Q: What does harmonic transition-state theory on rev-vdW-DF2 give for the reaction Ta(N(CH3)2)5(NH2)* → Ta(N(CH3)2)5(NH)* + H* on N-terminated ε-TaN(10-11) (remark: this method missed its lab check on barriers)?
A: The log10 of the forward rate constant in s⁻¹ at 200 °C is 4.4, the log10 of the forward rate constant in s⁻¹ at 300 °C is 5.7, the log10 of the forward rate constant in s⁻¹ at 400 °C is 6.7 and the log10 of the reverse rate constant in s⁻¹ at 300 °C, per site at unit coverages is -5.9.

Q: What does harmonic transition-state theory on rev-vdW-DF2 give for cyclo[CH(SiCl)CHCHCHCH]* → cyclo[CH(Si)CHCHCHCH]* + Cl* on Co/Si-terminated CoSi2(110) (remark: this method missed its lab check on barriers)?
A: The log10 of the forward rate constant in s⁻¹ at 200 °C is 8.3, the log10 of the forward rate constant in s⁻¹ at 300 °C is 9.4, the log10 of the forward rate constant in s⁻¹ at 400 °C is 10.2 and the log10 of the reverse rate constant in s⁻¹ at 300 °C, per site at unit coverages is 8.7.

Q: What does harmonic transition-state theory on rev-vdW-DF2 give for N2H4* dissociation to NH2NH* + H* on O/Mo(110) with 10.7 O atoms/nm² (supercell area of 1.12 nm²) (remark: this method missed its lab check on clean surfaces' barriers; the layer has a lower arrangement that the search missed; the barrier may be too high, as the path starts above the reactants' lowest state)?
A: The log10 of the forward rate constant in s⁻¹ at 200 °C is 3.4, the log10 of the forward rate constant in s⁻¹ at 300 °C is 5.0 and the log10 of the forward rate constant in s⁻¹ at 400 °C is 6.1.

Q: What does harmonic transition-state theory on rev-vdW-DF2 give for the ring-opening step cyclo[CCCH2CH2CCCHCH]* -> CCH2CH2CCCHCHC* on the Ru(0001) surface (remark: this method missed its lab check on barriers)?
A: The log10 of the forward rate constant in s⁻¹ at 200 °C is 8.0, the log10 of the forward rate constant in s⁻¹ at 300 °C is 8.9, the log10 of the forward rate constant in s⁻¹ at 400 °C is 9.5 and the log10 k_b(300 °C) in s⁻¹, backward reaction is 1.1.

Task: estimate the harmonic transition-state theory on r2SCAN+rVV10//rev-vdW-DF2 result for H2_ads + Cl_ads → HCl_ads + H_ads on nickel-terminated δ-Ni2Si(100) (lattice constants b < a < c) (remark: the same calculation in rev-vdW-DF2 missed its lab check on barriers; only an estimate, as no saddle converged).
Answer: log₁₀(k_1/s⁻¹), forward step, per site with θ = 1 for each adsorbed reactant, T = 200 °C 1.0, log₁₀(k_1/s⁻¹), forward step, per site with θ = 1 for each adsorbed reactant, T = 300 °C 3.1, log₁₀(k_1/s⁻¹), forward step, per site with θ = 1 for each adsorbed reactant, T = 400 °C 4.6 and log10 of the reverse rate constant in s⁻¹ at 300 °C, per site at unit coverages 12.5

Q: What does harmonic transition-state theory on r2SCAN+rVV10//rev-vdW-DF2 give for CH3NCH(O)O(ads) → CH3N(ads) + HCOO(ads) on Cu(111) (remark: the same calculation in rev-vdW-DF2 missed its lab check on barriers)?
A: The log10 of the forward rate constant in s⁻¹ at 200 °C is 8.9, the log10 of the forward rate constant in s⁻¹ at 300 °C is 9.7, the log10 of the forward rate constant in s⁻¹ at 400 °C is 10.2 and the log10 of the reverse rate constant in s⁻¹ at 300 °C, per site at unit coverages is -0.8.

Task: estimate the harmonic transition-state theory on optB88-vdW//rev-vdW-DF2 result for the reaction Rh(cod)(Cp)* → Rh(cyclo[CCHCHCHCH])(cod)* + H* on Rh(111) precovered with 5.7 NH per nm² (1.57 nm² cell, cod: 1,5-cyclooctadiene) (remark: the same calculation in rev-vdW-DF2 missed its lab check on clean surfaces' barriers; may be too fast, as any rise to the separated fragments isn't counted).
Answer: log10 of the forward rate constant in s⁻¹ at 200 °C 4.3, log10 of the forward rate constant in s⁻¹ at 300 °C 5.7 and log10 of the forward rate constant in s⁻¹ at 400 °C 6.8

Q: What does harmonic transition-state theory on rev-vdW-DF2 give for the surface reaction Al(C2H5)3F(ads) + RuF4(ads) → Al(C2H5)2F(ads) + Ru(C2H5)F4(ads) on Al-terminated RuAl(100) (remark: this method missed its lab check on barriers; the barrier may be too low, as DFT didn't follow the whole path)?
A: The log₁₀(k_1/s⁻¹), forward step, per site with θ = 1 for each adsorbed reactant, T = 200 °C is 0.1, the log₁₀(k_1/s⁻¹), forward step, per site with θ = 1 for each adsorbed reactant, T = 300 °C is 2.3, the log₁₀(k_1/s⁻¹), forward step, per site with θ = 1 for each adsorbed reactant, T = 400 °C is 3.9 and the log10 of the reverse rate constant in s⁻¹ at 300 °C, per site at unit coverages is 1.8.

Task: estimate the harmonic transition-state theory on r2SCAN+rVV10//rev-vdW-DF2 result for the reaction Ti(CH3CH(CH2)CH3)(N(CH3)2)2Cl* → Ti(N(CH3)2)2Cl* + CH3CH(CH2)CH3* on Al-terminated Al3Ti(110) (remark: the same calculation in rev-vdW-DF2 missed its lab check on barriers).
Answer: log10 of the forward rate constant in s⁻¹ at 200 °C 7.6, log10 of the forward rate constant in s⁻¹ at 300 °C 8.6, log10 of the forward rate constant in s⁻¹ at 400 °C 9.3 and log10 of the reverse rate constant in s⁻¹ at 300 °C, per site at unit coverages 2.9

Q: What does harmonic transition-state theory on rev-vdW-DF2 give for the reaction Al(N(CH3)2)(Me-amd)* → Al(N(CH3)2)* + Me-amd* on Al-terminated θ-CuAl2(001) (Me-amd: N,N'-dimethylacetamidinate) (remark: this method missed its lab check on barriers)?
A: The log10 of the forward rate constant in s⁻¹ at 200 °C is 5.9, the log10 of the forward rate constant in s⁻¹ at 300 °C is 7.3, the log10 of the forward rate constant in s⁻¹ at 400 °C is 8.2 and the log10 of the reverse rate constant in s⁻¹ at 300 °C, per site at unit coverages is 5.3.

Q: What does harmonic transition-state theory on optB88-vdW//rev-vdW-DF2 give for the surface dissociation step CH3CH(CH3)CH3* + * → CH3CH(CH2)CH3* + H* on Al/Ir-terminated IrAl(110) (remark: the same calculation in rev-vdW-DF2 missed its lab check on barriers)?
A: The log10 of the forward rate constant in s⁻¹ at 200 °C is 4.0, the log10 of the forward rate constant in s⁻¹ at 300 °C is 5.5, the log10 of the forward rate constant in s⁻¹ at 400 °C is 6.5, the log10 of the reverse rate constant in s⁻¹ at 300 °C, per site at unit coverages is 6.3 and the log10 of the probability of reaction per surface impingement from the gas at 300 °C is -5.3.

Q: What does harmonic transition-state theory on r2SCAN+rVV10//rev-vdW-DF2 give for the loss of one H atom from adsorbed CH3CH2OH to the Ni(111) surface, leaving CH3CHOH* and H* (remark: the same calculation in rev-vdW-DF2 missed its lab check on barriers)?
A: The log10 of the forward rate constant in s⁻¹ at 200 °C is 4.4, the log10 of the forward rate constant in s⁻¹ at 300 °C is 5.9, the log10 of the forward rate constant in s⁻¹ at 400 °C is 6.9, the log10 of the reverse rate constant in s⁻¹ at 300 °C, per site at unit coverages is 6.8 and the log10 of the probability of reaction per surface impingement from the gas at 300 °C is -3.5.

Q: What does harmonic transition-state theory on RPBE//rev-vdW-DF2 give for WO2Cl2* + Al* -> WO2Cl* + AlCl* on W (110) (remark: a pose with a barely broken bond is lower; the barrier may be too low, as DFT didn't follow the whole path)?
A: The log₁₀(k_1/s⁻¹), forward step, per site with θ = 1 for each adsorbed reactant, T = 200 °C is 11.7, the log₁₀(k_1/s⁻¹), forward step, per site with θ = 1 for each adsorbed reactant, T = 300 °C is 11.9 and the log₁₀(k_1/s⁻¹), forward step, per site with θ = 1 for each adsorbed reactant, T = 400 °C is 12.1.

Task: estimate the harmonic transition-state theory on optB88-vdW//rev-vdW-DF2 result for the loss of one F atom from adsorbed SiFCH3 to the Ir(111) surface, leaving SiCH3* and F* (remark: the same calculation in rev-vdW-DF2 missed its lab check on barriers).
Answer: log10 of the forward rate constant in s⁻¹ at 200 °C 1.2, log10 of the forward rate constant in s⁻¹ at 300 °C 3.3, log10 of the forward rate constant in s⁻¹ at 400 °C 4.7 and log10 of the reverse rate constant in s⁻¹ at 300 °C, per site at unit coverages 12.8

Task: estimate the harmonic transition-state theory on r2SCAN+rVV10//rev-vdW-DF2 result for the reaction CO* → C* + O* on Ni/Si-terminated NiSi(010) (axes b < a < c) (remark: the same calculation in rev-vdW-DF2 missed its lab check on barriers).
Answer: log10 of the forward rate constant in s⁻¹ at 200 °C 0.9, log10 of the forward rate constant in s⁻¹ at 300 °C 2.8, log10 of the forward rate constant in s⁻¹ at 400 °C 4.2, log10 of the reverse rate constant in s⁻¹ at 300 °C, per site at unit coverages -6.8 and log10 of the probability of reaction per surface impingement from the gas at 300 °C -1.5

Task: estimate the harmonic transition-state theory on r2SCAN+rVV10//rev-vdW-DF2 result for the reaction Ti(CH3NCH2)(N(CH3)2)* → Ti(N(CH3)2)* + CH3NCH2* on Si-terminated C49-TiSi2(021) (axes a < c < b) (remark: the same calculation in rev-vdW-DF2 missed its lab check on barriers).
Answer: log10 of the forward rate constant in s⁻¹ at 200 °C 2.9, log10 of the forward rate constant in s⁻¹ at 300 °C 4.8, log10 of the forward rate constant in s⁻¹ at 400 °C 6.1 and log10 of the reverse rate constant in s⁻¹ at 300 °C, per site at unit coverages 4.6

Q: What does harmonic transition-state theory on r2SCAN+rVV10//rev-vdW-DF2 give for the MoSi2(110) surface step H2O(a) → OH(a) + H(a) (tetragonal phase, Mo/Si-terminated) (remark: the same calculation in rev-vdW-DF2 missed its lab check on barriers)?
A: The log10 of the forward rate constant in s⁻¹ at 200 °C is 2.3, the log10 of the forward rate constant in s⁻¹ at 300 °C is 4.0, the log10 of the forward rate constant in s⁻¹ at 400 °C is 5.2, the log10 of the reverse rate constant in s⁻¹ at 300 °C, per site at unit coverages is 0.8 and the log10 of the probability of reaction per surface impingement from the gas at 300 °C is -4.5.

Task: estimate the harmonic transition-state theory on RPBE//rev-vdW-DF2 result for the reaction cyclo[C(CH2)CCCHCH]* → CH2C(C)CHCHC* on Sc/Si-terminated ScSi(010) (axes c < a < b).
Answer: log10 of the forward rate constant in s⁻¹ at 200 °C 2.6, log10 of the forward rate constant in s⁻¹ at 300 °C 4.5, log10 of the forward rate constant in s⁻¹ at 400 °C 5.8 and log10 k_b(300 °C) in s⁻¹, backward reaction 9.1

Q: What does harmonic transition-state theory on RPBE//rev-vdW-DF2 give for cleavage of hydrogen from surface-bound CH3CHCHC, with CH2CHCHC and H both staying adsorbed, on NbSi2(10-12) terminated by silicon?
A: The log10 of the forward rate constant in s⁻¹ at 200 °C is 0.7, the log10 of the forward rate constant in s⁻¹ at 300 °C is 2.9, the log10 of the forward rate constant in s⁻¹ at 400 °C is 4.5 and the log10 of the reverse rate constant in s⁻¹ at 300 °C, per site at unit coverages is 6.2.